Computed values

formula & space group & system & method & calculated band gap [eV] \\
\hline
trigonal Cd$_{2}$ZnS$_{2}$Se & P3m1 & pressure: 6 GPa & LDA & 0.82 \\
rhombohedral SnSi$_{5}$ & R32 & in the GeSi$_{5}$ lattice & HSE06 & 0.73 \\
tetragonal CuCo$_{2}$Al$_{3}$ & I4/mmm & - & WC & 0.00 \\
NaSr2Pb2B3N6 & Fmmm & - & HSE12 & 1.63 \\
triclinic PdO$_{2}$F$_{2}$ & P-1 & - & HSE06+D3 & 2.33 \\
monoclinic LaSc$_{3}$As$_{4}$Se$_{4}$ & Pm & - & evGW0@r2SCAN & 0.42 \\
dry ice (carbon dioxide) & - & - & HSE06+D3 & 8.56 \\
cubic Ga$_{4}$As$_{3}$Bi & P-43m & under +1.5% shear between [001] and [110] & LDA & 0.00 \\